Calculated properties

compound; system; functional; remark; result
non-crystalline In–Ga–Zn oxide with [In]:[Ga]:[Zn] = 1:2:1; "O atom (bonded to 1 In and 3 Zn; 2.48 Å from the defect) at an O vacancy holding one H (charge -1; as H on metal; the missing O was bonded to 1 In, 1 Ga and 1 Zn; nearest metals Ga at 1.7 Å, In at 2.1 Å, Zn at 2.5 Å, Ga at 2.9 Å and Ga at 3.1 Å)"; LAK on r2SCAN geometries; "such values missed their lab check; a learned potential made the glass; it may ionize in a larger cell; metals trap two of the electrons, and in HSE06 such forms are almost never as stable as charge +1"; ¹⁷O quadrupolar coupling constant C_Q 2.03 MHz
underdense amorphous InGaZnO₄ of density 5.53 g/cm³; In atom (bonded to 5 O at 2.09 to 2.21 Å), defect-free, melt-quenched sample 7; LAK on r2SCAN geometries; "such values missed their lab check, which had only other elements; a learned potential made the glass"; nuclear quadrupole interaction constant C_Q(¹¹⁵In) -126 MHz